Simulation summary

## Si₃N₄-covered Si(001), N vacancy with added H (charge 0; 0.3 Å into the amorphous Si3N4 from the interface; nearest its centre are H at 0.0 Å, Si at 1.5 Å and Si at 2.4 Å) in a stack
PBEsol on HSE06 geometries results
remark: atoms' shifts narrowly missed their lab check; one small model of the interface; atoms move off their sites
defect-induced initial-state Si 2p CLS of a single atom at 1.5 Å from the centre of the defect: -0.53 eV
defect-induced initial-state Si 2p CLS of a single atom at 2.4 Å from the centre of the defect: -0.06 eV
defect-induced initial-state N 1s CLS of a single atom at 2.5 Å from the centre of the defect: -0.05 eV
defect-induced initial-state Si 2p CLS of a single atom at 2.5 Å from the centre of the defect: 0.10 eV
change in N 1s binding energy on introducing the defect (initial-state model, single atom, lower in value of 2 kinds of site 2.6 Å from the defect centre): -0.04 eV
initial-state contribution to the defect-induced N 1s binding-energy shift ΔEB of an individual atom 2.6 Å from the defect center (algebraically higher of 2 distinct shifts at that distance): 0.03 eV